## Cu1 Ga2 V1 (P4/mmm)
r2SCAN meta-GGA results
magnetic moment per atom: 0.00 μ_B/atom

## lead diselenide (Pnnm)
r²SCAN + spin-orbit coupling results
SOC-induced valence-band spin splitting: 0.00 meV
k-linear spin-splitting coefficient of the valence band: 0.00 eV Å
spin splitting of the conduction band: 0.00 meV
spin-splitting parameter α of the conduction band: 0.00 eV Å

## inverse Heusler Fe2CoGe
r2SCAN meta-GGA results
dip position in the reflection spectrum: 450 nm
reflectance at the dip: 48 %

## calcium hafnium oxide (R-3)
r2SCAN meta-GGA results
conduction-band effective mass parallel to the ab plane: 0.64 m₀
electron mass parallel to the c-axis: 0.68 m₀

## Ti2NbCu (P4/mmm)
r2SCAN meta-GGA results
unscreened free-carrier plasma energy ħω_p: 4.02 eV
lowest principal unscreened plasma frequency: 3.55 eV
ħω of the lowest plasmon: 12.72 eV
Q_LSP (−ε′/ε″) at 633 nm: 0.17
solar absorptance α_s (opaque): 36 %
light transmittance τ_v of a 10 nm layer: 21 %

## Na2Ni(CO3)2 (R-3)
HSE06 hybrid DFT results
calculated band gap E_g: 5.15 eV

## Mg2CuAu8 (Immm)
r2SCAN meta-GGA results
interband part of Im ε(ω) at a photon energy of 0.5 eV: 135
interband part of Im ε(ω) at a photon energy of 0.75 eV: 71
interband part of Im ε(ω) at a photon energy of 1 eV: 37
interband part of Im ε(ω) at a photon energy of 1.25 eV: 22
interband part of Im ε(ω) at a photon energy of 1.5 eV: 20
interband part of Im ε(ω) at a photon energy of 2 eV: 8.6

## Ce1 F6 Tl1 (Fm-3m)
r2SCAN meta-GGA results
Tl magnetic moment: 0.19 Bohr magnetons
Ce magnetic moment: 0.29 Bohr magnetons
F magnetic moment: 0.04 Bohr magnetons

## Ca6 N2 Sn3 Sr1 (Cmmm)
r2SCAN meta-GGA results
ΔE_f: -0.92 eV atom⁻¹

## Ca1 In2 Zn9 (R-3m)
r2SCAN meta-GGA results
optical absorption per unit volume of a small spherical particle in water between 400 and 700 nm: 6.2 μm²/μm³
optical absorption per unit volume of a small spherical particle in water between 700 and 1350 nm: 2.0 μm²/μm³

## orthorhombic perovskite samarium scandium oxide
r2SCAN meta-GGA results
hole effective mass along the b axis: 1.0 m₀
m_h* along a: 3.4 m₀
c-axis hole mass m_h,c: 3.9 m₀

## Mn8Ga4CN3 (P-3m1)
r2SCAN meta-GGA results
ρλ along the worst axis: 49.8 ×10⁻¹⁶ Ω m²

## Ru4 Ta3 Ti1 (Pmmm)
r2SCAN meta-GGA results
average interband ε₂ between 800 and 2500 nm: 35

## Ba1 O7 Si2 Zr1 (C2)
r2SCAN meta-GGA results
minimum silicon–oxygen bond distance d_min: 1.61 angstrom
minimum zirconium–oxygen bond distance d_min: 2.05 angstrom
minimum barium–oxygen bond distance d_min: 2.53 angstrom

## Ba2Mg6ZnGa (R-3m)
r2SCAN meta-GGA results
real part of the dielectric function at 633 nm: -11
optical dielectric constant (imaginary part, 633 nm): 24

## Ca1 Co1 P1 Zn1 (P4/nmm)
r2SCAN meta-GGA results
bare plasma frequency ω_pl: 5.13 eV
square root of the mean-square Fermi velocity: 6.55 ×10⁵ m/s
bulk resistivity × electron mean free path: 14.3 ×10⁻¹⁶ Ω m²
lowest plasma frequency ω_p: 2.33 eV
ω_p,max: 6.06 eV
ρλ product along the best axis: 10.7 ×10⁻¹⁶ Ω m²